First-principles data

formula	symmetry	functional	magnetic moment [Bohr magnetons per atom]
Mg6Pb2Si	Immm	r2SCAN	0.0
Li22PdTe12	P-4m2	r2SCAN	0.0
triclinic Ac2NI3	P-1	vdW-DF-cx	0.0
orthorhombic ThRe3O3	Cmme	r2SCAN	0.0
Mn2AlO2F3	Cm	r2SCAN+U	0.0
orthorhombic WReCo2	Amm2	r2SCAN	0.0
monoclinic Ru3O8	P2_1/c	r2SCAN	0.0
SnGe2	P42/ncm	r2SCAN	0.0
orthorhombic TiCuSi	Pnma	r2SCAN	0.0
rhombohedral BaAlRhO4	R-3m	r2SCAN	0.0
chalcopyrite MgSiN2	-	r2SCAN	0.0
monoclinic HfTi5C6	C2/m	r2SCAN	0.0